Simulation summary

delta-Ni$_{2}$Al$_{3}$ / r2SCAN meta-GGA / α$_{V}$/3 at 300 K: 9.8 ×10⁻⁶ K⁻¹ / mean CLTE, 300 K to 1000 K: 10.8 ×10⁻⁶ K⁻¹ / fully quasi-harmonic thermal expansion coefficient at 300 K: 10.2 ×10⁻⁶ K⁻¹ / mode-averaged Grüneisen parameter ⟨γ⟩ at T = 300 K: 1.54 / thermal pressure coefficient at 300 K: 4.1 MPa/K / zero-point volume expansion: 0.63 % of volume
tetragonal InS (indium(II) sulfide) (I4/mmm) / HSE06 + SOC / undoped electrical conductivity over relaxation time at 300 K: 1.6e-05 ×10¹⁸ per Ω m s / undoped electrical conductivity over relaxation time at 600 K: 0.020 ×10¹⁸ per Ω m s / undoped electrical conductivity over relaxation time at 900 K: 0.28 ×10¹⁸ per Ω m s
γ-TCP, electron carriers / r²SCAN + SOC / thermopower at 600 K for a doping level of 1e+18 cm⁻³: -716 μV/K / thermopower at 600 K for a doping level of 1e+19 cm⁻³: -518 μV/K / thermopower at 600 K for a doping level of 1e+20 cm⁻³: -321 μV/K / thermopower at 600 K for a doping level of 1e+21 cm⁻³: -138 μV/K
tetragonal Sr$_{3}$ZnON$_{2}$ (P4/mmm), calculated at 600 K / r2SCAN meta-GGA / a-axis lattice thermal conductivity of a single 100 nm grain: 2.1 W m-1 K-1 / phonon thermal conductivity in the b direction inside one 100 nm grain: 2.1 W m-1 K-1 / lattice thermal conductivity along the c axis within a single 100 nm grain: 2.3 W m-1 K-1